Compound, Case, Method, Remark, Segregation energy from a substitutional site in bulk Ru (negative if bound) [eV]
Zr at the symmetric [1-100] tilt grain boundary with (11-22) boundary plane in hcp Ru, "Ru substitutional site, 2.3 Å off the boundary plane, 1 solute/0.95 nm²", r2SCAN, this method missed its lab check, -0.17